BEEF-vdW on rescaled rev-vdW-DF2 geometries run on outward diffusion of P at the Cu(100) surface, 1.7 P atoms/nm², from its most stable site 2.15 to 4.3 Å deep to that on the surface (remark: not checked against measurements; the saddle leads to a state with a displaced host atom) finished: overall barrier (without zero-point energy) = 0.18 eV